Calculated properties

Compound & Symmetry & Method & Remark & Energy of mixing from Na2PdZnO4 and Li2PdZnO4 in the P2/m structure [meV/atom] \\
\hline
monoclinic NaLiPdZnO$_4$ & P2/m & vdW-DF & doubtful: the cell and its end members may not have kept one structure & 44.96 \\